Computed values

crystal	symmetry	case	functional	remark	result
Mg-doped polar orthorhombic Hf₀.₅Zr₀.₅O₂ (Pca2₁) with Mg on 6.25% of cation sites and charge-compensating vacancies on 3.12% of O sites	-	uniform cation-plane-crossing switching path through Pbcm (oxygen crosses), (001) film, ε_biax = 0%, one quasirandom Hf₁₅Zr₁₅Mg₂O₆₂ cell	HSE06 on r2SCAN+rVV10 geometries	-	calculated E_g (at the transition state) 4.90 eV
gaseous Co(acac)(CO)⁺	-	quartet, cation of: (acetylacetonato)(carbonyl)cobalt	ωB97M-V//ωB97X-D3(BJ)	-	E_el(doublet) − E_el(quartet) 0.34 eV
amorphous 3:1:1 indium-gallium-zinc oxide	-	In atom (bonded to 5 O; 3.49 Å from the defect) at an O vacancy with one H 3.9 Å away (charge -1; as H on metal; the missing O was bonded to 2 In and 1 Zn; the metals nearest to the vacant site are Ga at 1.1 Å, Zn at 1.8 Å, Zn at 2.0 Å, In at 3.3 Å and Zn at 3.4 Å)	LAK on r2SCAN geometries	such values missed their lab check, which had only other elements; a learned potential made the glass; it may ionize in a larger cell; metals trap two of the electrons, and in HSE06 such forms are almost never as stable as charge +1	quadrupole coupling constant C_Q of ¹¹⁵In 141 MHz
Rh in place of one Al atom 4.0 Å below the Al-terminated Al3Ta(110) surface	-	-	rev-vdW-DF2	this method missed its lab check on pure metals	substitution energy of Rh for Al relative to bulk Rh and bulk Al 0.71 eV
reaction Ru(C2H5)Cp(CO)2* → Ru(cyclo[CCHCHCHCH])(C2H5)(CO)2* + H* on Ru(0001) precovered with 7.5 CO per nm²	-	1.59 nm² surface supercell	r2SCAN+rVV10//rev-vdW-DF2	the same calculation in rev-vdW-DF2 missed its lab check on clean surfaces' barriers	activation energy (E_a) relative to the adsorbed reactant state 0.45 eV; transition-state energy referenced to the vapor-phase reactant -2.47 eV; coverage-induced shift of the transition-state energy from its clean-surface value, both relative to the gas phase 0.69 eV
single Zr atom on free-standing ML 1H-WS₂ with a pair of nearest-neighbour vacant S columns	-	-	rev-vdW-DF2 on r2SCAN+rVV10 geometries	not checked against measurements; a trap on the path costs more to leave; leaving the opening costs more	through-plane migration barrier across the sheet from the landing site 3.44 eV
Ga,V co-doped antipolar orthorhombic Pbca ZrO₂ with 9.38% Ga and 9.38% V on the cation sites	-	σ = 0, single SQS configuration, Zr₂₆Ga₃V₃O₆₄	r2SCAN+rVV10	not checked against measurements; the polar phase is strongly distorted	relative energy (polar Pca2_1 phase = 0) 48.6 meV per formula unit
ordered In₀.₅Al₀.₅P	P4̄m2, No. 115	Ru substitutional on In (RuIn)	DD-RSH-CAM	-	max. stable charge state q 1 e; lowest stable defect charge state -2 e
Bi-doped diamond (Fd-3m) with [Bi] = 2.8×10²¹ cm⁻³ (1.56 at.% on C sites)	-	periodic neutral impurities, r2SCAN lattice of the undoped host, spin-orbit coupling neglected	HSE06 on r2SCAN geometries	not checked against measurements	M_rms·V_cell for dopant scattering of electrons (q = 0.88 Å⁻¹, states 0.00 eV from E_c) 24 eV Å³
anti-aligned MgCl₂-on-PtS₂ bilayer in the AbC AcB registry	-	stacking written from the bottom layer up, anion sites capitalized, lattice mismatch fully accommodated by strain	rev-vdW-DF2	not checked against measurements	VBM relative to the vacuum level above -6.333 eV; E_C − E_vac,top -4.617 eV
NH₂NH* on C₆H₆-precovered Mo(110), 1.7 C₆H₆ nm⁻²	-	1.75 nm² surface supercell	rev-vdW-DF2	this method missed its lab check on clean surfaces	formation energy w.r.t. NH₃(g) + H₂(g) -0.09 eV
O vacancy near the interface between amorphous Al₂O₃ and monolayer MoS₂, Al₂O₃ on top	-	distance to interface 1 = 4.4 Å, in a-Al₂O₃, Al coordination number 3	r2SCAN+rVV10	one site in one model; one charge is only metastable; not converged with the cell's size; the same calculation in HSE06 missed its lab check	defect level (+1/0) above the valence band edge of monolayer MoS₂ 2.20 eV